First-principles data

crystal  symmetry  system  method  calculated band gap [eV]  expt.
Cu<sub>2</sub>CdSiSSe<sub>3</sub>  Cm, #8  +1.6% uniaxial strain parallel to [100]  PBE0  2.3  -
Li2PbSe2  P-3m1  -  WC  1.4  -
BaAgSn  P-6m2, #187  -  MVS  0.0  -
B2PSb  P-4m2  -  HSE06 hybrid DFT  1.2  -
InGaZnO4  R3m  -3% biaxial strain in the (0001) plane, other dimensions held  r2SCAN+D3(BJ)  1.9  unstrained InGaZnO4 (R-3m): band gap = 3.5 eV (single crystal)
ZrTiMo2N2  Pm  -  rSCAN  0.0  -
AuAlS<sub>2</sub>  P2/c, #13  +2.25% axial strain along [001] at fixed cross-section  DD-PBE0  1.5  -
Rb<sub>2</sub>HgTe  Fm-3m, #225  -  HSE06 hybrid DFT  2.6  -
Fe<sub>3</sub>Ga  Immm, #71  -1% uniaxial strain parallel to [010]  HSE06 hybrid DFT  0.0  -
AlNiP  P63/mmc  on the lattice of MgNiP  BLYP  0.0  -
YAg<sub>2</sub>In  Fm-3m, #225  -  PBEsol+SOC  0.0  -
Ru<sub>2</sub>W<sub>3</sub>CN<sub>4</sub>  P3m1, #156  -  DFT (PBEsol)  0.0  -
Si<sub>2</sub>CGe  P3m1, #156  biaxially strained by +2.4% in the (0001) plane, cell otherwise fixed  HSE06 hybrid DFT  0.0  -
Sn<sub>3</sub>Pb<sub>2</sub>S<sub>2</sub>Se<sub>3</sub>  Imm2, #44  -  HSE06 hybrid DFT  0.2  -
Cs<sub>2</sub>TeO<sub>4</sub>  I4/mmm, #139  -  HSE06 hybrid DFT  2.8  -
Cs<sub>3</sub>RbAu<sub>2</sub>HCl  Pm, #6  -  LMBJ  3.3  -